First-principles data

[r²SCAN+D3(BJ)] ordered Hf0.5Ti0.5Br3 (No. 162): enthalpy of formation = -1.7 eV/atom